Within DFT-r2SCAN, Y3Se2S (space group Immm) is found to have a bulk modulus K of 87 GPa.